## orthorhombic intermetallic AgSn2Bi in Cmcm, #63, (001) facet, 4.3 Å thick
HSE06 results
work function: 4.47 eV

## rhombohedral intermetallic Au2Ag3 in R-3m, #166, (0001) facet, 11.8 Å thick
HSE06 results
computed band gap: 0.00 eV